compound & symmetry & theory & result \\
\hline
Fr₂PdI₂Cl₄ & I4/mmm & r²SCAN+rVV10 & mean atoms-in-molecules (AIM) charge on Fr 0.87 e; mean atoms-in-molecules (AIM) charge on Pd 0.69 e; mean atoms-in-molecules (AIM) charge on I -0.09 e; mean atoms-in-molecules (AIM) charge on Cl -0.56 e \\
BaRhSbO6 & P312 & r2SCAN & m* of holes parallel to the (001) plane 2.3 m_e \\